DFT results

1. In2GaSb3 (space group Imm2): PET-OMAD-S (machine-learned potential) softest optical mode frequency at q = 0 (negative if unstable) 43.70 cm-1